First-principles data

Formula, Symmetry, System, Theory, Volume [Å^3/atom]
V5NbN3, #8, -, DFT-r2SCAN, 11
AsGaO2S, #99, -, DFT-HSE06, 14
HfZnN2, #166, -, DFT (LDA), 13
Ta2ZnS6, #136, -, DFT-PBEsol, 20
In3ScO6, R-3, -, MACE-MPA-0 (machine-learned potential), 13
HgTl2Te2, #11, -, DFT-PBEsol, 31
AlNiSr2, #160, -, PET-OMat-S (machine-learned potential), 33
chalcopyrite-type CuPN2, -, -0.8% biaxial strain in the (110) plane, PET-OMat-S+D3(BJ) (machine-learned potential), 9
RhLa2Ca2, #123, -, mBEEF, 37
Cd4S2SeTe, #82, -, Stillinger-Weber (force field), 28
TiZnCs2Te4, #121, -, DFT-HSE06, 38
GaNbHfC, #164, -, DFT-HSE06, 15
ordered Ge0.7Si0.3, #160, +0.8% biaxial strain in the (11-20) plane, HSEsol, 22
Hf3NbC4, Pm-3m, -, DFT-r2SCAN, 12
Fe2Mn, #63, +2.4% biaxial strain in the (100) plane, MEAM (force field), 12
V2Se, #129, -, rVV10, 16